First-principles data

monoclinic Ga2O3, vacancy-zirconium pair (VO–ZrGa), on a 6-coordinated Ga (⟨Ga–O⟩ = 2.00 Å) and a 4-coordinated O (⟨O–Ga⟩ = 2.01 Å), M = 1 μB (q = +2) and 0 μB (q = +1), metastable structure at q = +2, +1 by r2SCAN (remark: one charge is never the lowest (negative U); the pair isn't bound at some charges; such energies were too low in their lab check) => vertical emission energy if radiative (electron capture at charge +2) 0.46 eV, vertical photoionization energy (electron release from charge +1) 2.67 eV